Simulation summary

trigallium heptachloride (space group Pna2_1, No. 33) was studied in r2SCAN+rVV10 shifted to the HSE06 gap, where its onset of direct absorption at 1 per μm equals 5.26 eV, its calculated onset above band gap equals 0.20 eV, its onset of direct absorption at 10 per μm equals 5.36 eV, its direct absorption at 589 nm equals 0.00 per μm and its efficiency of an ideal solar cell 0.5 μm thick by direct absorption equals 0.0 %.